Computed values

CoPd (P-3m1, trigonal), (10-10)-oriented surface, film thickness 9.1 Å | LDA | magnetic moment per atom: 1.0 μB per atom
CaCoO6Si2 pyroxene | r2SCAN | magnetic moment per atom: 0.3 μB per atom
CoCu (P-6m2, hexagonal), (11-20)-oriented surface, film thickness 8.6 Å | PBE | magnetic moment per atom: 0.8 μB per atom
manganese phosphorus trisulfide (MnPS3) (C2/m, monoclinic), two-dimensional structure, 1-layer-thick film | LDA (remark: not the ground state) | magnetic moment per atom: 1.0 μB per atom